{"formula": "Ti4CO4", "sg": "P-3", "xc": "r²SCAN+rVV10", "density [g/cm³]": 4.84, "cohesive energy [eV/atom]": 6.97, "states at Fermi level [per eV per atom]": 0.31}